Simulation summary

Formula, Symmetry, Case, Theory, Remark, Result
(10-10) hexagonal MgScCu₂ surface, "P6₃/mmc, hexagonal", 3.8 Å thick film, DFT (PBEsol), -, D(E) averaged from about 0.2 eV below to about 0.2 eV above EF 0.740 states/eV per atom
(100) tetragonal Ta₄Co₅ surface, "I4/mmm, tetragonal", 4.0 Å thick film, DFT (PBEsol), -, D(E) averaged from about 0.2 eV below to about 0.2 eV above EF 1.241 states/eV per atom; spin polarization near the Fermi level -49.62 %; largest atomic spin magnetic moment 1.412 μ_B
(110) monoclinic Sr₃Pt₄Ge₂ surface, "C2/m, monoclinic", 7.9 Å thick film, DFT (PBEsol), -, D(E) averaged from about 0.2 eV below to about 0.2 eV above EF 0.477 states/eV per atom
(110) tetragonal MoIr₂Al surface, "P4/mmm, tetragonal", 6.0 Å thick film, MS-PBEl, -, D(E) averaged from about 0.2 eV below to about 0.2 eV above EF 0.888 states/eV per atom
(100) monoclinic ordered Sn₀.₄Si₀.₂Ge₀.₄ surface, "C2/m, monoclinic", 9.4 Å thick film, DFT (PBEsol), doubtful, D(E) averaged from about 0.2 eV below to about 0.2 eV above EF 0.546 states/eV per atom
cubic TiWMoAl, "F-43m, cubic", -, SOGGA, -, D(E) averaged from about 0.2 eV below to about 0.2 eV above EF 1.132 states/eV per atom; mean Fermi speed 2.434 10⁵ m/s
CTa₂, -, "(11-20) film, thickness ≈ 8 Å, Nb substituted for the outermost Ta", r2SCAN meta-GGA, -, D(E) averaged from about 0.2 eV below to about 0.2 eV above EF 0.557 states/eV per atom
(100) tetragonal Y₄ScS₄ surface, "I4/m, tetragonal", 8.4 Å thick film, HSE06 hybrid DFT, -, D(E) averaged from about 0.2 eV below to about 0.2 eV above EF 0.462 states/eV per atom